rev-vdW-DF2 run on HCOOH(ads) → CHOH(ads) + O(ads) on Ru(10-15) at a CO precoverage of 8.9 nm⁻², supercell area of 1.35 nm² (remark: this method missed its lab check on clean surfaces' barriers; the barrier may be too high, as the path starts above the reactants' lowest state; the layer rearranges into a higher form than its reference, and a lower one may exist; the search may have missed a lower arrangement of the layer) finished: apparent activation energy relative to the gas-phase reactant = 0.37 eV, ΔΔE_TS (covered − clean, each vs. gas phase) = 0.92 eV